Simulation summary

Within LAK on r²SCAN geometries, a Ga atom (bonded to 4 O; 2.46 Å from the defect) at interstitial H (charge -1; as a hydroxyl; nearest metals Ga at 2.5 Å, Ga at 2.5 Å, Ga at 2.6 Å, Ga at 2.6 Å and Ga at 2.9 Å) in amorphous In-Ga oxide (In:Ga = 1:5) (remark: such values missed their lab check; a learned potential made the glass; metals trap two of the electrons, and in HSE06 such forms are almost never as stable as charge +1; includes a lasting rearrangement of the glass) is found to have a C_Q(⁷¹Ga) of 30.1 MHz.
Within r2SCAN meta-GGA, a Ga atom (bonded to 5 O; 2.89 Å from the defect) at an O vacancy with one H 2.9 Å away (charge -1; as H on metal; the missing O was bonded to 3 Ga; the metals nearest to the vacant site are Ga at 1.6 Å, Ga at 1.6 Å, Ga at 2.1 Å, Ga at 3.4 Å and Ga at 3.4 Å) in Ga-Zn-O in the amorphous phase (Ga:Zn at. ratio 5:1) (remark: such values missed their lab check; a learned potential made the glass; metals trap two of the electrons) is found to have a C_Q(⁷¹Ga) of -18.2 MHz and an EFG asymmetry parameter η of 0.62.
Within HSE06 on r²SCAN geometries, a Ga atom (neighbours O at 1.87, 1.92, 2.13 and 2.18 Å; H at 1.55 Å; nearest metal Ga at 2.87 Å; 1.55 Å from the defect) at an O vacancy holding one H (charge +1; as H on metal; the missing O was bonded to 2 In and 1 Ga; nearest metals Ga at 1.9 Å, In at 2.7 Å, Ga at 3.0 Å, Ga at 3.2 Å and In at 3.2 Å) in In-Ga-O in the amorphous phase (In:Ga at. ratio 1:2) (remark: such values missed their lab check; a learned potential made the glass) is found to have a C_Q(⁷¹Ga) of -40.7 MHz and an EFG asymmetry parameter η of 0.47.
Within LAK on r²SCAN geometries, a Ga atom (bonded to 5 O; 3.43 Å from the defect) at interstitial H (charge -1; as H on metal; nearest metals Ga at 1.6 Å, Ga at 1.8 Å, Ga at 2.8 Å, Ga at 2.9 Å and Ga at 3.0 Å) in glassy Ga2O3 (remark: such values missed their lab check; a learned potential made the glass; usually not the lowest form at this charge) is found to have a C_Q(⁷¹Ga) of -15.5 MHz.
Within HSE06 on r²SCAN geometries, a Ga atom (neighbours O at 1.84, 1.85 and 1.89 Å; H at 1.55 Å; nearest metal Ga at 3.00 Å; 1.55 Å from the defect) at an O vacancy holding two H (charge 0; as two H on metals; the missing O was bonded to 1 In and 2 Ga; nearest metals In at 1.9 Å, Ga at 2.0 Å, Ga at 2.5 Å, Ga at 3.2 Å and Ga at 3.6 Å) in amorphous oxide with a metal composition of In:Ga:Zn = 2:3:1 (remark: such values missed their lab check; a learned potential made the glass; includes a lasting rearrangement of the glass) is found to have a C_Q(⁷¹Ga) of -19.6 MHz and an EFG asymmetry parameter η of 0.26.
Within HSE06 on r²SCAN geometries, a Ga atom (bonded to 5 O; 3.75 Å from the defect) at an O vacancy holding two H (charge 0; as two H on metals; the missing O was bonded to 2 Ga and 1 Zn; nearest metals Ga at 1.7 Å, Ga at 1.9 Å, Zn at 2.0 Å, Zn at 3.0 Å and Ga at 3.1 Å) in Ga-Zn-O in the amorphous phase (Ga:Zn at. ratio 2:1) (remark: such values missed their lab check; a learned potential made the glass) is found to have a C_Q(⁷¹Ga) of 14.7 MHz.
Within HSE06 on r²SCAN geometries, a Ga atom (neighbours O at 1.90, 1.93, 1.94 and 2.06 Å; H at 1.57 Å; nearest metal Ga at 3.04 Å; 1.57 Å from the defect) at an O vacancy holding one H (charge -1; as H on metal; the missing O was bonded to 1 In and 2 Ga; nearest metals In at 1.5 Å, Ga at 2.1 Å, Ga at 2.1 Å, In at 3.2 Å and Ga at 3.4 Å) in In-Ga-O in the amorphous phase (In:Ga at. ratio 2:1) (remark: such values missed their lab check; a learned potential made the glass; the structure isn't a minimum in HSE06; it may ionize in a larger cell; metals trap two of the electrons, and in HSE06 such forms are almost never as stable as charge +1) is found to have a C_Q(⁷¹Ga) of -15.2 MHz and an EFG asymmetry parameter η of 0.37.
A Ga atom (bonded to 4 O; 2.41 Å from the defect) at interstitial H (charge -1; as a hydroxyl; nearest metals Ga at 2.4 Å, Zn at 2.4 Å, In at 2.7 Å, Ga at 3.0 Å and Ga at 3.0 Å) in amorphous In-Ga-Zn oxide (In:Ga:Zn = 1:3:2) was studied in HSE06 on r²SCAN geometries (remark: such values missed their lab check; a learned potential made the glass; metals trap two of the electrons, and in HSE06 such forms are almost never as stable as charge +1), where its C_Q(⁷¹Ga) equals 14.8 MHz.
Within HSE06 on r²SCAN geometries, a Ga atom (bonded to 4 O; to 5 O without the defect; 2.03 Å from the defect) at an O vacancy (charge +2; the missing O was bonded to 2 In and 1 Ga; nearest metals Ga at 2.0 Å, In at 2.2 Å, In at 2.5 Å, Ga at 3.3 Å and Zn at 3.6 Å) in amorphous In-Ga-Zn oxide (In:Ga:Zn = 2:1:2) (remark: such values missed their lab check; a learned potential made the glass; includes a lasting rearrangement of the glass) is found to have a C_Q(⁷¹Ga) of 19.5 MHz.
Within LAK on r²SCAN geometries, a Ga atom (bonded to 4 O; 2.76 Å from the defect) at interstitial H (charge -1; as a hydroxyl; nearest metals Ga at 2.4 Å, Zn at 2.5 Å, Ga at 2.8 Å, In at 2.8 Å and Zn at 3.0 Å) in amorphous oxide with a metal composition of In:Ga:Zn = 1:4:1 (remark: such values missed their lab check; a learned potential made the glass; metals trap two of the electrons, and in HSE06 such forms are almost never as stable as charge +1) is found to have a C_Q(⁷¹Ga) of 19.3 MHz.
Within r2SCAN meta-GGA, a Ga atom (bonded to 4 O; 3.78 Å from the defect) at an O vacancy holding one H (charge +1; as H on metal; the missing O was bonded to 2 In, 1 Ga and 1 Zn; nearest metals Zn at 2.0 Å, In at 2.2 Å, In at 2.3 Å, Ga at 2.5 Å and In at 3.3 Å) in amorphous oxide with a metal composition of In:Ga:Zn = 1:2:1 (remark: such values missed their lab check; a learned potential made the glass) is found to have a C_Q(⁷¹Ga) of 13.6 MHz and an EFG asymmetry parameter η of 0.57.
A Ga atom (bonded to 4 O; 2.53 Å from the defect) at interstitial H (charge -1; as a hydroxyl; nearest metals Ga at 2.4 Å, Ga at 2.5 Å, Zn at 2.8 Å, Ga at 2.8 Å and Zn at 3.3 Å) in Ga-Zn-O in the amorphous phase (Ga:Zn at. ratio 1:2) was studied in HSE06 on r²SCAN geometries (remark: such values missed their lab check; a learned potential made the glass; it may ionize in a larger cell; metals trap two of the electrons, and in HSE06 such forms are almost never as stable as charge +1; includes a lasting rearrangement of the glass), where its C_Q(⁷¹Ga) equals -19.9 MHz.
Within r2SCAN meta-GGA, a Ga atom (bonded to 4 O; 3.90 Å from the defect) at interstitial H (charge -1; as a hydroxyl; nearest metals Zn at 2.2 Å, Zn at 2.3 Å, Ga at 2.4 Å, Ga at 2.5 Å and Zn at 2.6 Å) in Ga-Zn-O in the amorphous phase (Ga:Zn at. ratio 1:1) (remark: such values missed their lab check; a learned potential made the glass; metals trap two of the electrons; includes a lasting rearrangement of the glass) is found to have a C_Q(⁷¹Ga) of 17.8 MHz and an EFG asymmetry parameter η of 0.60.
A Ga atom (with a share of the trapped electrons; neighbours O at 1.83, 1.85 and 1.94 Å; nearest metal In at 2.57 Å; 1.59 Å from the defect) at an O vacancy (charge 0; the missing O was bonded to 1 In and 2 Ga; nearest metals In at 1.3 Å, Ga at 1.6 Å, In at 3.5 Å, Ga at 3.5 Å and Ga at 3.5 Å) in In-Ga-O in the amorphous phase (In:Ga at. ratio 1:1) was studied in r2SCAN meta-GGA (remark: such values missed their lab check; a learned potential made the glass; includes a lasting rearrangement of the glass), where its C_Q(⁷¹Ga) equals 18.8 MHz and its EFG asymmetry parameter η equals 0.67.